Computed values

LDA against the same mixture predicts that dehydroxylated pyrophyllite (Al2Si4O11) (compare: mixture) has a LDA energy relative to the mixture of competing phases of 52 meV per atom.
r2SCAN meta-GGA predicts that AuCN (gold(I) cyanide) in P6mm has a cell volume per atom of 17.4 Å^3/atom.
an optimally tuned hybrid with spin-orbit coupling predicts that Li1 S2 Tl1 in I-42d has a computed band-gap energy of 2.60 eV.
r2SCAN meta-GGA predicts that TiV2Cd5B4 in P-6m2 has a B0 of 113 GPa.
r2SCAN meta-GGA predicts that Sr1 Zn2 in P42/mmc (spin polarization neglected) has a density ρ of 4.80 g/cc, an atomisation energy per atom of 1.83 eV atom⁻¹ and a N(EF) of 0.64 per eV per atom.
DFT (PBE) predicts that CaCrF4 in I41md has a density ρ of 3.05 g/cc, an E_hull (compound itself excluded from the hull) of 123 meV per atom and an atomisation energy per atom of 4.80 eV atom⁻¹.
PBE+U predicts that NaV2F6 in C2/m has a cell volume per atom of 13.7 Å^3/atom.
r2SCAN meta-GGA gives Cs1 H4 In1 in P4/mmm a computed band-gap energy of 0.72 eV.
r2SCAN meta-GGA predicts that Be3 Co1 in Pm-3m has a density ρ of 4.27 g/cc, an E_hull (compound itself excluded from the hull) of 53 meV per atom, an atomisation energy per atom of 4.20 eV atom⁻¹ and a N(EF) of 0.44 per eV per atom.
r2SCAN meta-GGA gives Co2 Fe3 Y1 in P6/mmm a density ρ of 7.17 g/cc, an E_hull (compound itself excluded from the hull) of 72 meV per atom, an atomisation energy per atom of 4.68 eV atom⁻¹ and a N(EF) of 0.55 per eV per atom.
r2SCAN+D4 gives S4I in P2/c a computed lowest direct bandgap of 2.17 eV.
r2SCAN meta-GGA gives Ca2 Mn6 Nd1 Si6 in I4/mmm a density ρ of 4.54 g/cc, an E_hull (compound itself excluded from the hull) of -16 meV per atom and a N(EF) of 0.48 per eV per atom.